{"formula": "beta-MoB2", "sg": "R-3m", "xc": "r2SCAN", "mean interband ε2 from 800 to 2500 nm": 27}